DFT results

Calculations on a substitutional hydrogen atom (HC) in diamond (carbon) (q = -1, spin moment 2 μB, H relaxed off-site, without phonon-carrier scattering) with HSE06 (partly with r²SCAN force constants) + T-matrix and Boltzmann transport (remark: the same calculation in r2SCAN missed its lab check on dopants that give free carriers; leaves out scattering by the defect's spin or reorientation; from a small supercell, whose images affect the defect strongly) yield a defect concentration n_d that lowers κ_L by 10% at room temperature of 2.6e+18 per cm³ and a defect concentration n_d that lowers κ_L by 50% at room temperature of 3.7e+19 per cm³.
With HSE06 (partly with r²SCAN force constants) + T-matrix and Boltzmann transport, we obtain for a sodium dopant on a zinc site (NaZn) in IGZO (ZnInGaO4) [R3m] (modeled as ordered, net charge -1 per defect, ignoring phonon scattering by free carriers, mean over all directions) (remark: the same calculation in r2SCAN missed its lab check on dopants that give free carriers; the defect's scattering is probably a little low; the change in the bonds probably reaches beyond the atoms calculated; the real, disordered material conducts heat much less well) a defect concentration n_d that lowers κ_L by 10% at room temperature of 1.3e+20 per cm³.